First-principles data

Task: estimate the PBEsol result for intermetallic Ni2Co3Pd (P-6m2) (remark: without LO-TO splitting).
Answer: top optical phonon 303 cm⁻¹

Task: estimate the HSE06 result for ThNBr (P4/nmm) (-1.5% biaxial strain in the (001) plane) (remark: doubtful: it relaxed to a cell whose proportions differ from the given one's by over 8%; without LO-TO splitting).
Answer: top optical phonon 630 cm⁻¹

Q: What does HSE06 give for YAg5Sb (yttrium silver antimonide) (P4/mmm) (remark: doubtful: it relaxed to a cell whose proportions differ from the given one's by over 8%; without LO-TO splitting)?
A: The top optical phonon is 157 cm⁻¹.

Q: What does SevenNet-l3i5 (machine-learned potential) give for intermetallic AlLa2 (C2/c) (remark: doubtful: it relaxed to a cell whose proportions differ from the given one's by over 8%; without LO-TO splitting)?
A: The top optical phonon is 185 cm⁻¹.

Q: What does PBEsol give for WSiC2 (Pmc2_1) (remark: without LO-TO splitting)?
A: The top optical phonon is 816 cm⁻¹.

Task: estimate the r²SCAN result for antiperovskite Ce3InN (remark: doubtful; without LO-TO splitting).
Answer: top optical phonon 319 cm⁻¹

Task: estimate the GFN1-xTB (tight binding) result for B4PAs2Sb (R3m) (+1% biaxial strain in the (11-20) plane) (remark: without LO-TO splitting).
Answer: top optical phonon 747 cm⁻¹

Q: What does HSE06 give for Ru2Si3 (I4/mmm) (on the lattice of Ru2Al3) (remark: doubtful: a missing or small moment may come from starting with too little spin, or none; without LO-TO splitting)?
A: The top optical phonon is 394 cm⁻¹.

Q: What does PBEsol give for MgRh2NiC (magnesium rhodium nickel carbide) (P4/mmm) (remark: without LO-TO splitting)?
A: The top optical phonon is 562 cm⁻¹.

Task: estimate the HSE06 result for magnesium antimonate (P-31m) (remark: without LO-TO splitting).
Answer: top optical phonon 683 cm⁻¹

Task: estimate the rev-vdW-DF2 result for intermetallic Pd4SnBi (F-43m) (remark: without LO-TO splitting).
Answer: top optical phonon 272 cm⁻¹

Task: estimate the LDA result for L12 Pd3Sn (Pm-3m) (ε_biax = -0.75% in the (111) plane) (remark: without LO-TO splitting).
Answer: top optical phonon 223 cm⁻¹